DFT results

| Compound | Space group | Case | Method | Remark | E − E_bulk per atom at 0 K [eV per atom] | Effective surface energy γ_eff at 0 K (excess energy per nominal area) [J m-2] |
|---|---|---|---|---|---|---|
| iridium | Fm-3m | freestanding [111]-oriented nanowire, 1.22 nm in diameter,, 55 atoms per period | PBEsol on rescaled r2SCAN geometries | not checked against measurements | 0.999 | 3.46 |
| dinickel silicide | Pnma | isolated 0.7 nm thick (001) slab, 12 atomic layers, Ni termination top and bottom, bulk-truncated d12(Ni–Si) = 0.64 Å | RPBE on rescaled r2SCAN geometries | not checked against measurements | 0.342 | 1.73 |
| Ta | Im-3m | free-standing 0.7 nm thick (110) film, 3 atomic layers | r2SCAN | not checked against measurements | 0.826 | 2.56 |
| molybdenum | Im-3m | freestanding [110]-oriented nanowire, 1.71 nm in diameter,, 65 atoms per period | r2SCAN | not checked against measurements | 0.752 | 3.28 |